Simulation summary

ZrNbO4 in Cmmm
functional: r²SCAN
Zr 4d orbital occupancy per atom: 1.7
normalized first moment of the occupied Zr 4d projected density of states about the VBM: -6.72 eV
Nb 4d orbital occupancy per atom: 2.7
normalized first moment of the occupied Nb 4d projected density of states about the VBM: -5.36 eV
O 2p orbital occupancy per atom: 4.9
normalized first moment of the occupied O 2p projected density of states about the VBM: -5.83 eV

C₂H₁₈N₈O₈P₂ in No. 2
functional: r2SCAN+rVV10
pressure coefficient of the band gap dE_g/dP: 45.9 meV/GPa
theoretical hydrostatic deformation potential of the gap (dE_g/dlnV): -0.63 eV
theoretical derivative of the smallest direct gap with respect to ln V: -1.43 eV
inverse volume compressibility: 13.7 GPa

KNpPuBr₆ in No. 163
functional: r2SCAN+U
closest Np–Br contact distance: 2.92 Å
closest Pu–Br contact distance: 3.01 Å
closest K–Br contact distance: 3.32 Å

CrPd6Au3 in P21/m
functional: r²SCAN
⟨q_Bader⟩(Cr): 0.99 e
⟨q_Bader⟩(Pd): -0.07 e
⟨q_Bader⟩(Au): -0.18 e

Ca2MgZn4Si3 in P-4m2
functional: r²SCAN
bulk modulus B_0: 70 GPa

Ba₃Zn₂Ga₄ in No. 12
functional: r²SCAN
11 component of the elastic stiffness tensor in Voigt notation: 63.1 GPa
12 component of the elastic stiffness tensor in Voigt notation: 20.8 GPa
13 component of the elastic stiffness tensor in Voigt notation: 26.0 GPa
22 component of the elastic stiffness tensor in Voigt notation: 81.7 GPa
23 component of the elastic stiffness tensor in Voigt notation: 14.8 GPa
33 component of the elastic stiffness tensor in Voigt notation: 74.6 GPa

Ba9Ca3La4Fe8O30 in P1
functional: r2SCAN+U
atomic volume: 15.3 Å³/atom

gallogermanate iodide sodalite (Na₄Ga₃Ge₃O₁₂I)
functional: r²SCAN
modulus of rigidity (G): 20.3 GPa
Young's modulus E: 54.5 GPa
Poisson's ratio ν: 0.34
mass density: 3.50 g/cm^3
inverse volume compressibility: 57.7 GPa
universal elastic anisotropy index: 0.52